At the rev-vdW-DF2//r2SCAN+rVV10 level, the reaction SiCl4(g) → SiCl3* + Cl* (dissociative adsorption) at two top atoms that face each other across a trough (bare Si and bare Si) on otherwise H-covered Si(110) (1.25 nm² cell) (remark: not checked against measurements) shows an adsorption energy before reaction (negative if bound) of -0.32 eV and an energy of the product relative to the separated reactants of -2.28 eV.

At the rev-vdW-DF2//r2SCAN+rVV10 level, the reaction N2H4(g) + H* → N2H3* + H2(g) (exchange with a surface group; the molecule's H atom bonds to the surface group's H atom, and the rest of the molecule stays on the surface) at a surface Ga atom on (11-20) face of GaN, otherwise bare (calculated in a cell of 1.14 square nanometers) (remark: not checked against measurements) shows a reactant adsorption energy (negative if bound) of -1.88 eV, an energy of the separated products relative to the separated reactants of -0.68 eV, a reaction energy from isolated reactants to adsorbed products (before desorption) of -0.80 eV and a gaseous product desorption energy of 0.11 eV.

According to RPBE//r2SCAN+rVV10, the reaction O-AlMeCl* + N2O → O-AlCl(OMe)* + N2 (oxidant's insertion; following O-H* + AlMe2Cl → O-AlMeCl* + CH4; the grafted Al is bonded to one O and one OH of the surface) on α-cristobalite SiO2(101) surface with 4.9 single silanol groups/nm² (calculated in a cell of 1.63 square nanometers) (remark: not checked against measurements) has a reactant adsorption energy (negative if bound) of 0.04 eV, an energy of the separated products relative to the separated reactants of -2.99 eV, a reaction energy from isolated reactants to adsorbed products (before desorption) of -2.88 eV and a gaseous product desorption energy of -0.11 eV.

According to rev-vdW-DF2//r2SCAN+rVV10, the etch step (*Ge)(*GeH)2GeF + H2O(g) → (*GeH)2GeF(OH) + *GeH (H2O breaking the Ge-Ge back bond) on Ge(110) with a single hydrogen atom chemisorbed on each first-layer germanium atom (computational cell spanning 1.36 nm² in the surface plane) (remark: not checked against measurements) has a reactant adsorption energy (negative if bound) of -0.28 eV and an E(product) − E(separated reactants) of 0.30 eV.

At the rev-vdW-DF2//r2SCAN+rVV10 level, the etch step (*C)2(*CH)CH + HCl(g) → (*C)2CHCl + *CH2 (HCl breaking the C-C dimer bond) on (2×1)-reconstructed diamond(100) surface, each dimer carbon bonded to a single H (computational cell spanning 1.01 nm² in the surface plane) (remark: not checked against measurements) shows a reactant adsorption energy (negative if bound) of -0.14 eV and an E(product) − E(separated reactants) of 1.46 eV.

At the RPBE//r2SCAN+rVV10 level, the etch step (*C)Si(OH)3 + H2O(g) → *CH + Si(OH)4(g) (H2O breaking the last Si-C back bond; once the site has reacted with 2 H2O) on 4H-SiC(0001), with one H on each top Si atom (0.98 nm² cell) (remark: not checked against measurements; on the hexagonally stacked one of this polytype's two terraces) shows a reactant adsorption energy (negative if bound) of -0.21 eV.

According to ωB97M-V//r2SCAN+rVV10, the etch step CHF3(g) → CHF2 (on 1 O) + F (on 1 W) (CHF3 breaking its C-F bond) on clean m-WO3(001) (simulation cell with a 1.08 nm² cross-section parallel to the surface) (remark: not checked against measurements) has an adsorption energy before reaction (negative if bound) of -0.52 eV, an E(product) − E(separated reactants) of -0.35 eV and a reaction energy ΔE for the same dissociation step (most stable product found relative to the isolated reactants, possibly bonded differently than in the equation) of -0.62 eV.

At the RPBE//r2SCAN+rVV10 level, the reaction Sb(CH3)3(g) → Sb(CH3)2* + CH3* (dissociative adsorption; Sb(CH3)2 goes to the P atom and CH3 to the In atom) at two top atoms that face each other across a trough (bare In and bare P) on clean InP(110) (1.47 nm² cell) (remark: not checked against measurements) shows a reactant adsorption energy (negative if bound) of -0.22 eV and an energy of reaction from isolated reactants to product of 0.31 eV.

According to r2SCAN+rVV10, the etch step COF2(g) → COF (on 1 Al and 1 O) + F (on 1 Al) (COF2 breaking its C-F bond) on Al2O3(1-102) (α phase, clean surface) (computational cell spanning 1.22 nm² in the surface plane) (remark: not checked against measurements) has a reactant adsorption energy (negative if bound) of -0.53 eV and an E(product) − E(separated reactants) of -2.72 eV.

According to ωB97M-V//r2SCAN+rVV10, the reaction AsH3(g) + Cl* → AsH2* + HCl(g) (exchange with a surface group; the molecule's H atom bonds to the surface group's Cl atom, and the rest of the molecule stays on the surface) at a surface Ga atom at the trench's edge on otherwise clean GaAs(001)-β2(2×4) (a neighbouring As bears H, 2.55 nm² cell) (remark: not checked against measurements) has an adsorption energy before reaction (negative if bound) of -0.75 eV, an overall reaction energy, from separated reactants to separated products of 0.45 eV, a reaction energy from separated reactants to adsorbed products, before desorption of 0.07 eV and a product desorption energy of 0.39 eV.

According to HSE06-D3(BJ)//r2SCAN+rVV10, the reaction O-H* + CoCp2 → O-Co(C5H5)* + CpH (first ligand exchange) on hydroxylated monoclinic HfO2(-111), with 2.3 terminal OH and 2.3 bridging OH per nm² (1.31 nm² cell) (remark: not checked against measurements) has an adsorption energy before reaction (negative if bound) of -1.03 eV, a reaction energy at the most stable site found, from separated reactants to separated products of -0.17 eV and a reaction energy from separated reactants to adsorbed products, before desorption of -0.15 eV.

According to RPBE//r2SCAN+rVV10, the etch step (*N)SiF3 + Cl(g) → *N• + SiClF3(g) (Cl• breaking the last Si-N back bond, from the Si side; once the site has reacted with 2 HF) on amorphous Si3N4 with 4.3 F and 4.3 NH per nm² (initial bond lengths at one Si site: Si–F 1.57, 1.58, 1.58 Å, Si–N 1.67 Å, cell area 1.16 nm²) (remark: not checked against measurements; one patch of a glass that a learned potential made; one site of one small amorphous model; the surface is metastable, as it has a lower form; without the halogen atom's spin-orbit coupling) has an adsorption energy before reaction (negative if bound) of -0.70 eV.

At the r2SCAN+rVV10 level, the reaction WCl5 → WCl4* + Cl* (dissociative adsorption) on pristine Ta(110) surface (cell cross-section 1.23 nm² parallel to the surface) (remark: not checked against measurements) shows an adsorption energy before reaction (negative if bound) of -7.94 eV and an energy of the product at the best site found, relative to the separated reactants of -8.78 eV.

At the ωB97M-V//r2SCAN+rVV10 level, the reaction In(CH3)3(g) + H* → In(CH3)2* + CH4(g) (exchange with a surface group; the molecule's C atom bonds to the surface group's H atom, and the rest of the molecule stays on the surface) at a surface N atom on hydrogen-terminated InN(000-1) surface (H-covered to 0.75 monolayer, 1.30 nm² periodic surface cell) (remark: not checked against measurements) shows an adsorption energy before reaction (negative if bound) of -1.94 eV, an overall reaction energy, from separated reactants to separated products of -1.12 eV and a reaction energy from separated reactants to adsorbed products, before desorption of -0.88 eV.

According to RPBE//r2SCAN+rVV10, the etch step (*Ge)2(*GeCl)SiCl + Cl(g) → (*Ge)2SiCl2 + *GeCl• (Cl• breaking the Si-Ge dimer bond, from the Si side) on Si0.5Ge0.5(100)-(2×1), with one Cl on each dimer atom (site with one Si atom initially bonded to one Cl (2.04 Å) and three Ge (2.38, 2.39, 2.46 Å), 1.22 nm² surface cell) (remark: not checked against measurements; one random arrangement of the alloy; without the halogen atom's spin-orbit coupling) has an adsorption energy before reaction (negative if bound) of -0.10 eV and an E(product) − E(separated reactants) of -1.08 eV.

According to rev-vdW-DF2//r2SCAN+rVV10, the reaction AsH3(g) → AsH2* + H* (dissociative adsorption; AsH2 goes to the Ga atom and H to the As atom) at two bonded surface atoms (bare Ga and bare As) on clean In0.5Ga0.5As(110) (1.46 nm² cell) (remark: not checked against measurements; one random arrangement of the alloy) has an adsorption energy before reaction (negative if bound) of -0.47 eV, an energy of the product relative to the separated reactants of -0.15 eV and an energy of the product at the best site found, relative to the separated reactants of -0.57 eV.

At the r2SCAN+rVV10 level, the reaction AlCH3(g) + H* → AlH(CH3)* (insertion in a surface bond) at a surface Al atom on hydrogen-terminated AlN(0001) surface (H-covered to 0.75 monolayer, 1.00 nm² periodic surface cell) (remark: not checked against measurements) shows an adsorption energy before reaction (negative if bound) of -3.32 eV and an energy of the product relative to the separated reactants of -3.01 eV.

According to HSE06-D3(BJ)//r2SCAN+rVV10, the reaction B2H6(g) → BH3* + BH3(g) (dissociative adsorption; one BH3 stays on the Ga atom) at the two atoms of one dimer (bare Ge and bare Ga) on 2×1-reconstructed Ge(001), otherwise H-terminated (cell cross-section 2.56 nm² parallel to the surface) (remark: not checked against measurements) has an adsorption energy before reaction (negative if bound) of -0.44 eV and an overall reaction energy, from separated reactants to separated products of 0.66 eV.

According to r2SCAN+rVV10, the etch step *Ga + *OH + HBr(g) → *Ga-Br + H2O(g) (HBr turning OH into H2O) on hydroxylated (010) surface of β-Ga2O3, with terminal and bridging OH at 5.8 and 5.8 nm⁻² respectively (computational cell spanning 1.37 nm² in the surface plane) (remark: not checked against measurements) has a reactant adsorption energy (negative if bound) of -0.44 eV, an energy of the separated products relative to the separated reactants of -0.07 eV, a reaction energy from separated reactants to separated products at the most favorable site found of -0.72 eV and a reaction energy from separated reactants to adsorbed products of -1.48 eV.

At the r2SCAN+rVV10 level, the etch step CF4(g) → CF3 (near the surface, with no covalent bond to it) + F (on 3 Co) (CF4 breaking its C-F bond) on clean (0001) surface of cobalt (simulation cell with a 0.84 nm² cross-section parallel to the surface) (remark: not checked against measurements) shows an adsorption energy before reaction (negative if bound) of -0.22 eV and an E(product) − E(separated reactants) of 0.91 eV.